First-principles data

| crystal | space group | system | method | remark | result |
|---|---|---|---|---|---|
| RhCu4Zn5(101) surface | #123 | 8.7 Å thick | r²SCAN | - | work function Φ 4.3 eV |
| MgPd8 | #139 | - | PET-OMat-S (machine-learned potential) | - | c44 66.27 GPa; ν_VRH 0.369; longitudinal wave speed cL in a polycrystal 4.383 km/s; speed of sound (shear waves, polycrystal) 1.996 km/s; elastic Debye temperature θD 269.1 K |
| Sc2GaAl2N5 | #166 | germanium substituting for gallium, substitution level 1/4 | r²SCAN | - | substitution energy 1.9 eV |
| Sr2AlO4 | I4/mmm | (001) surface, 12.4 Å film | HISS | - | density of states within about 0.2 eV of the Fermi energy 0.731 states/eV per atom |
| AgZn2GaSe4 | Pm | P substituting for Se (next to 1 Ga and 3 Zn), 1 in 16 | HSE | - | substitution energy 1.5 eV |
| TaSn | P213 | (001) surface, 5.4 Å film | rMS-RPBEl | - | density of states within about 0.2 eV of the Fermi energy 0.668 states/eV per atom |
| Sc5Fe2Cu | #69 | silver substituting for copper, substitution level 1/4 | PET-OMat-S (machine-learned potential) | - | substitution energy -0.2 eV |
| CuClI | #12 | sheet, number of layers: 1 | LDA | - | density of states within about 0.2 eV of the Fermi energy 0.727 states/eV per atom |
| Al6P3AsSb2 | P3m1 | Hg substituting for Al (site 4 of 6), 1 in 18 | r²SCAN | doubtful: the moment doesn't fit the electron count, so bands are partly filled on this k-mesh | net μ_spin per cell 0.556 μ_B; maximum local spin moment 0.066 μ_B |
| KIrS2 | R-3m | neutral S interstitial, 28-atom cell | SCAN0 | - | computed widest band gap in the vicinity of the Fermi level 3.421 eV; computed energy of the lowest unoccupied state relative to the highest occupied state 3.421 eV |
| dimanganese arsenide (Mn2As) | #216 | (110) slab, 5.8 Å thick | mBEEF | doubtful: it includes the strain energy of another functional's geometry | surface energy per unit area 1.0 J/m^2 |
| Y2VAsO8 | #82 | - | r2SCANh | - | average volume per atom 12 Å³ per atom |